{"compound": "clean β-Si₃N₄(0001) surface", "system": "C atom (bonded to 3 H and C; one of 9 alike) of intact adsorbed Ta(NtBu)(NEt2)3, surface concentration Γ = 0.67 nm⁻²", "method": "r²SCAN ΔSCF on r²SCAN+rVV10 geometries", "remark": "not checked against measurements; the surface is metastable, as it has a lower form", "core-level C 1s binding-energy shift (relative to C bonded to 3 H and C in gaseous Ta(NtBu)(NEt2)3, a mean over 9 such atoms) [eV]": 0.76, "initial-state part of the C 1s shift (relative to C bonded to 3 H and C in gaseous Ta(NtBu)(NEt2)3, a mean over 9 such atoms) [eV]": 1.71, "final-state (screening) part of the C 1s shift (relative to C bonded to 3 H and C in gaseous Ta(NtBu)(NEt2)3, a mean over 9 such atoms) [eV]": -0.95}
{"compound": "HF₂⁻ attack on a Ge(OH)₃-OGe(OH)₃ cluster representing GeO₂ with Ge–O bond rupture in aqueous medium", "system": "1 extra explicit H2O, 1 M etchant, associative mechanism", "method": "PBE0-D3(BJ)/SMD//B3LYP-D4", "remark": "this method missed its lab check; with so few waters the separated reactants lie too high, so the etchant seems too reactive", "Gibbs energy of the reactant complex relative to the separated reactants (25 °C) [kJ/mol]": -8.2, "Gibbs energy of the first transition state relative to the separated reactants (Ge-F forms, 25 °C) [kJ/mol]": 15.1, "Gibbs energy of the first intermediate relative to the separated reactants (adduct, 25 °C) [kJ/mol]": 6.3, "Gibbs energy of the second intermediate relative to the separated reactants (adduct, 25 °C) [kJ/mol]": 11.1, "Gibbs energy of the third transition state relative to the separated reactants (Ge-O breaks, 25 °C) [kJ/mol]": 19.3, "Gibbs energy of the product complex relative to the separated reactants (25 °C) [kJ/mol]": -18.9}